Simulation summary

## AgPb3Zr5 (space group P63/mcm)
r²SCAN results
principal EFG component Vzz at the Ag site: -1.00 ×10²¹ V/m²
Ag-site field-gradient asymmetry parameter: 0.00
principal EFG component Vzz at the Pb site: 10.8 ×10²¹ V/m²
Pb-site field-gradient asymmetry parameter: 0.87

## BaS2 (barium disulfide) (space group C2/c)
r²SCAN+rVV10 results
principal EFG component Vzz at the Ba site: -2.25 ×10²¹ V/m²
Ba-site field-gradient asymmetry parameter: 0.29
Ba quadrupolar coupling magnitude: 12.8 MHz
highest NQR transition frequency for Ba: 6.51 MHz
principal EFG component Vzz at the S site: 26.8 ×10²¹ V/m²
S-site field-gradient asymmetry parameter: 0.09